Computed values

quartz (SiO₂) [P3₂21], Au_{Si}, charge -2, spin 1/2, about C1 symmetry, nucleus: O with 2 Si at 1.59 to 1.64 Å, 4.73 Å from the atom with the most spin by HSE => integrated p spin density inside the atomic PAW sphere 0.004 electrons